Simulation summary

With PBEsol, we obtain for Si: silicon with 3 B and 1 Ga added, and 3 Si removed, structure 80f121 an E − E$_{start}$ of -0.68 eV.